## Li adatom on free-standing single-layer 1H-MoS2 with a 21.8° tilt boundary of 5- and 7-fold rings containing Mo-Mo bonds
r²SCAN+rVV10 results
remark: not checked against measurements
cross-layer diffusion barrier starting at the landing site: 2.10 eV

## SiCl4 adsorbed on Si-terminated TiSi(210) (axes b < c < a)
optB88-vdW//rev-vdW-DF2 results
remark: the same calculation in rev-vdW-DF2 missed its lab check
Ead (negative = bound): -0.66 eV
formation energy taking HCl(g), SiH4(g) and H2(g) as reference states: -3.92 eV

## Pt(CH3)(CO) adsorbate on PtSi(011) with Si termination, indexed with axes b < a < c
RPBE//rev-vdW-DF2 results
remark: the same calculation in rev-vdW-DF2 missed its lab check; a pose with a barely broken bond is lower; some starts fell apart, so it may be short-lived
formation energy referenced to solid Pt and gas-phase CH4, H2O and H2: 2.11 eV

## α-GaN, Ca substituting for Ga, net spin 1 μB at charge 0 and 0 μB at charge -1
r2SCAN meta-GGA results
remark: such values missed their lab check
accepting-mode phonon energy ħΩ for charge state 0, along the 0/-1 configuration coordinate: 20 meV
ΔE_rel at q = -1, initial geometry q = 0: 0.22 eV
Huang–Rhys factor for lattice relaxation after the charge-state change 0 → -1, evaluated in charge state -1: 4.0
accepting-mode phonon energy ħΩ for charge state -1, along the 0/-1 configuration coordinate: 31 meV
free-to-bound emission linewidth at 0 K (electron capture in charge state 0): 0.30 eV

## zinc-blende BP in F-43m
optB88-vdW//rev-vdW-DF2 results
remark: not checked against measurements
harmonic Gibbs free energy of formation at 200 °C from α-boron and black phosphorus: -0.427 eV/atom
harmonic Gibbs free energy of formation at 300 °C from α-boron and black phosphorus: -0.422 eV/atom
harmonic Gibbs free energy of formation at 400 °C from α-boron and black phosphorus: -0.417 eV/atom

## one Co atom on free-standing monolayer 1T-HfSe2 with two Se vacancies, one in each face and as close as they can be
r²SCAN+rVV10 results
remark: this method missed its lab check; may not be converged; the empty opening is metastable
Eb at the lowest-energy site, relative to the free atom (positive = bound): 4.85 eV
transition-state energy relative to the isolated atom, for passage through the sheet: -3.53 eV
energy change on moving one Co atom from the bulk to its most stable site: 0.04 eV
E_f of the penetration transition state (μ_Co = bulk Co): 1.37 eV
energy change from an adatom on the pristine sheet to the most stable site: -1.56 eV
energy relative to an adatom on the pristine sheet at the transition state for passing through: -0.23 eV

## gas-phase dissociative electron attachment e⁻ + CuCp(C2Me2) → Cu(C2Me2)⁻ (as loosely held pieces) + Cp, C2Me2: 2-butyne
B2GP-PLYP-D3(BJ)//ωB97X-D3(BJ) results
remark: not checked against measurements
thermochemical reaction threshold ΔE(0 K): 2.97 eV

## a (001) superlattice of rutile TiO2 and HfO2, 3 and 3 cation planes in turn, stress-free, space group Pm
r²SCAN+rVV10 results
remark: not checked against measurements; functionals give different space groups
mean titanium–ligand distance: 1.964 angstrom
length of the shortest bond to any titanium atom: 1.904 angstrom
effective number of neighbours coordinating titanium: 5.8
maximum displacement d_max of Ti from its ideal site: 0.14 angstrom
mean hafnium–ligand distance: 2.070 angstrom
length of the shortest bond to any hafnium atom: 2.036 angstrom

## hydroxylated monoclinic ZrO2(-111) with 4.5 bridging OH nm⁻², reaction O-H* + MoO2Cl2 → O-MoO2Cl* + HCl at a full inhibitor layer of aniline (bound by aniline + OH* → C6H6N* + H2O; 2.3 per nm²), 1.33 nm² cell
HSE06-D3(BJ)//r²SCAN+rVV10 results
remark: not checked against measurements; from a constrained structure, not a true saddle; the products lie above the transition state
ETS relative to the separated reactants: -0.71 eV
transition-state destabilization by the inhibitor (positive if raised), inhibited minus uninhibited surface at their respective best sites: 1.62 eV

## one V atom on free-standing graphene with a divacancy whose 4 rim atoms are replaced by N and O in turn
HSE06+rVV10 on r²SCAN+rVV10 geometries results
remark: the same calculation in r2SCAN+rVV10 missed its lab check
Eb at the lowest-energy site, relative to the free atom (positive = bound): 4.73 eV
transition-state energy relative to the isolated atom, for passage through the sheet: -4.65 eV
energy change from an adatom on the pristine sheet to the most stable site: -3.97 eV
energy relative to an adatom on the pristine sheet at the transition state for passing through: -3.89 eV

## Sr-doped monoclinic HfO2 (P21/c) with Sr on 6.25% of cation sites and charge-compensating vacancies on 3.12% of O sites, clamped to the polar phase's (111) plane at 0% biaxial strain, in its own lowest orientation, one quasi-random Hf30Sr2O62 cell
HSE06 on r²SCAN+rVV10 geometries results
remark: not checked against measurements; the monoclinic phase is strongly distorted
calculated electronic band gap (counting any defect levels): 5.23 eV

## (Si2Ga)≡N• dangling bond near the Si3N4/polar GaN interfaces, 1.1 Å into the amorphous Si3N4 from interface 1, the Ga face, (0001), of GaN against Si3N4, total charge 0, reaction: N-H → bare N + H on a nearby anion
HSE06 hybrid DFT results
remark: one path at one site in one model; not checked against measurements
barrier for the forward reaction: 2.35 eV
activation energy of the reverse reaction: 2.14 eV
energy of reaction (final minus initial state): 0.21 eV

## amorphous InGaZnO4 (cooled at 270 K/ps), O atom (bonded to 2 In and 1 Ga; to 3 In and 1 Ga without the defect; 3.84 Å from the defect) at an O vacancy (charge +2; the missing O was bonded to 1 In and 3 Zn; nearest metals Zn at 1.9 Å, Zn at 2.1 Å, In at 2.6 Å, Zn at 2.9 Å and Ga at 3.3 Å)
LAK on r²SCAN geometries results
remark: such values missed their lab check; a learned potential made the glass; includes a lasting rearrangement of the glass
oxygen-17 quadrupolar coupling C_Q: 4.78 MHz

## SrTiO3 in its perovskite form, (001) film at -0.5% biaxial strain, space group I4/mcm
DFT-LDA results
remark: not checked against measurements
elastic strain energy relative to the stress-free state: 0.7 meV per formula unit
in-plane stress (σxx + σyy)/2 (tensile positive): -0.9 GPa

## AlN (wurtzite), Zn content 16.7% and Ti content 16.7% of cation sites, (0001) film at +3% biaxial strain, one quasi-random Al32Zn8Ti8N48 cell
DFT-LDA results
remark: not checked against measurements
unit-cell parameter a: 3.237 angstrom
c-axis lattice constant: 4.829 angstrom

## methylated a-SiO2 slab modeling SiOCH, bearing 2.8 Si-CH3 groups and 1.4 OH groups per nm², reaction O-H* + SiH2I2 → O-SiHI2* + H2, 1.45 nm² cell, gas at 10 Pa
transition-state theory on r²SCAN+rVV10 results
remark: this method missed its lab check on sticking probabilities; one patch of a glass that a learned potential made; the slab may have a lower form; with estimated vibrations
base-10 logarithm of the per-site net rate in s⁻¹ at 150 °C, assuming no competing reactions: -12.3
base-10 logarithm of the per-site net rate in s⁻¹ at 250 °C, assuming no competing reactions: -10.3
base-10 logarithm of the per-site net rate in s⁻¹ at 350 °C, assuming no competing reactions: -8.9
base-10 logarithm of the per-site net rate in s⁻¹ at 450 °C, assuming no competing reactions: -7.9

## gas-phase ion-pair formation e⁻ + BH2(OMe) → BH(OMe)⁺ + H⁻ + e⁻
r²SCAN-D4//ωB97X-D3(BJ) results
remark: not checked against measurements
thermochemical reaction threshold ΔE(0 K): 10.08 eV

## CuAl2 in I4/mcm, Au diffusing by the vacancy mechanism, on Al's site, paired with a vacancy of Al, rich limits set by the pure elements or spontaneous vacancies, ignoring other compounds
PBEsol on r²SCAN geometries results
remark: the same calculation in r2SCAN missed its lab check; an upper bound; diffusion in real samples may be far faster
diffusion activation energy at the equilibrium vacancy concentration under Cu-rich conditions: 1.61 eV
diffusion activation energy at the equilibrium vacancy concentration under Al-rich conditions: 1.87 eV

## the aqueous cleavage of the Si-N bond of Si(NH2)2(OH)-N(SiH3)2 (a cluster model of silicon nitride) by water (helped by H3PO4), 3 further explicit waters, etchant at 1 mol/L, associative path
PBE0-D3(BJ)/SMD//B3LYP-D4 results
remark: this method missed its lab check; the change with temperature is unreliable; probably overstates the barrier, as another protonated group would leave first; ωB97M-V's Si-N barriers are far below those from measured etch rates
base-10 logarithm of the per-bond Eyring rate in s⁻¹ at 80 °C and an etchant concentration of 1 mol L⁻¹: 3.2
base-10 logarithm of the per-bond Eyring rate in s⁻¹ at 160 °C and an etchant concentration of 1 mol L⁻¹: 4.8

## TiN(111), with a full layer of O in the places of the next N, after adsorbing 19.4 F per nm², removal of one surface atom as TiF4(g), 0.93 nm² cell
RPBE//r²SCAN+rVV10 results
remark: not checked against measurements; a rebuilt layer, which a real surface needn't reach; an upper bound
ΔE_removal at the most favorable site found, with any ligands drawn from the surface: -0.01 eV

## WSi2 in I4/mmm, C11b structure, in biaxial tension in (100), equal strains in the plane, free along its normal
r2SCAN meta-GGA results
remark: not checked against measurements; approximate; only a few wavevectors were tested
true stress at the onset of the first instability (soft phonon mode): 29.6 GPa
equibiaxial engineering strain at the onset of instability: 8.2 %

## [TaO(C3H2O4)(OH)2(H2O)]⁻ anion in water, distorted octahedral, singlet, ligand bound by 2 carboxyl O; ligand, in any protonation state: malonate
B3LYP-D4/C-PCM with no outer waters results
O-H bond distance (most positive H): 0.971 angstrom
vibrational zero-point energy: 279.6 kJ/mol
coordination number of Ta: 6

## gaseous Mo(MeCp)(NO), name: (methylcyclopentadienyl)(nitrosyl)molybdenum
ωB97M-V//ωB97X-D3(BJ) results
remark: a ground state's spin is unsure; spin-contaminated
energy of the relaxed cation relative to the cation at the neutral geometry: -0.24 eV

## substitutional Cl on the Sc site at the Al3Sc(111)/Ti(0001) coincidence interface, one solute atom per 0.87 nm², matched at 1:4 surface cells, rotated by 0°, Ti strained by -1.6% and -1.6%
r2SCAN meta-GGA results
remark: not checked against measurements; an idealized interface, with no sites tried inside the Ti
ΔE_seg for the lowest-energy segregation site, bulk Al3Sc substitutional reference (negative = attractive): -2.77 eV